When trigonal Cl3 Cs1 Na2 (P$\bar{3}$m1, No. 164) is calculated with AK13, the effective mass of electrons is 1.04 mₑ.

When monoclinic N2 Na2 Si1 (C2/m, No. 12) (lattice fixed to that of Na$_{2}$CN$_{2}$) is calculated with LDA, the effective mass of electrons is 0.29 mₑ.

We ran r²SCAN on monoclinic Hf1 O6 Pt1 Sr2 (C2/m, No. 12) (external pressure of 5 GPa) (remark: doubtful) and found that its effective mass of electrons is 0.48 mₑ.

We ran LDA on rhombohedral Al1 F6 Tl1 (R$\bar{3}$, No. 148) and found that its effective mass of electrons is 0.65 mₑ.

When orthorhombic Ba1 Br1 Se1 (Immm, No. 71) is calculated with r²SCAN, the effective mass of electrons is 0.55 mₑ.

When orthorhombic GaVO$_{4}$ (gallium vanadate) (Cmmm, No. 65) is calculated with LDA (VWN), the effective mass of electrons is 0.72 mₑ.

When Sn2H2Cl4 (P21/c) is calculated with r2SCAN+rVV10 (remark: doubtful), the effective mass of electrons is 1.56 mₑ.

When Ga6Al2Se5S3 (P3m1) is calculated with SOGGA, the effective mass of electrons is 0.64 mₑ.

We ran SCAN on Na2BeGeAs2 (P3m1) and found that its effective mass of electrons is 0.35 mₑ.

When hexagonal molybdenum ditelluride ((11$\bar{2}$0) plane strained biaxially by +1.5%) is calculated with rVV10 (remark: doubtful), the effective mass of electrons is 0.58 mₑ.

We ran PBEsol on monoclinic Al1 Cs2 Ga1 S4 (C2, No. 5) and found that its effective mass of electrons is 0.40 mₑ.

When scheelite-type YVO4 (I41/a) (-1.5% uniaxial strain along [001]) is calculated with r²SCAN (remark: doubtful), the effective mass of electrons is 3.22 mₑ.

When triclinic C$_{7}$H$_{5}$NO$_{5}$ (P$\bar{1}$, No. 2) is calculated with rVV10 (remark: doubtful), the effective mass of electrons is 3.39 mₑ.

When CaCdOS (P63mc) (+1% uniaxial strain along [0001]) is calculated with LDA, the effective mass of electrons is 0.25 mₑ.

We ran rev-vdW-DF2 on rhombohedral C1 Cl6 O1 Tl4 (R3m, No. 160) (remark: doubtful) and found that its effective mass of electrons is 0.94 mₑ.

When monoclinic Hg1 Mg2 Se1 Te4 Zn2 (Cm, No. 8) ((010) in-plane biaxial strain of +2%, no out-of-plane cell relaxation) is calculated with r²SCAN, the effective mass of electrons is 0.10 mₑ.

When monoclinic Se7 Sn8 Te1 (Cm, No. 8) is calculated with SOGGA, the effective mass of electrons is 0.21 mₑ.

We ran TPSS on orthorhombic ZrS$_{3}$ (zirconium trisulfide) (Cmcm, No. 63) (external pressure of 3 GPa) and found that its effective mass of electrons is 0.74 mₑ.

When CdSc2O4 (Fd-3m) (at 4 GPa) is calculated with GLLB-SC, the effective mass of electrons is 0.44 mₑ.

We ran r2SCAN+SOC on orthorhombic tungsten trioxide (Pbcn, No. 60) and found that its effective mass of electrons is 0.42 mₑ. In the lab, WO3 (P21/c) shows an electron mass of 0.9 m_e (298 K, approximate value).

We ran HSE06 on rhombohedral Al1 As2 La1 O6 (R$\bar{3}$, No. 148) and found that its effective mass of electrons is 1.03 mₑ.

We ran PBEsol on orthorhombic InTaO$_{4}$ (indium tantalate) (Cmcm, No. 63) ((001) in-plane biaxial strain of -2.4%, no out-of-plane cell relaxation) and found that its effective mass of electrons is 0.56 mₑ.

When trigonal Ga1 In2 S1 Se2 (P3m1, No. 156) is calculated with GLLB-SC, the effective mass of electrons is 0.16 mₑ.

We ran r²SCAN on monoclinic Au2 Cs3 I1 (C2/c, No. 15) and found that its effective mass of electrons is 0.84 mₑ.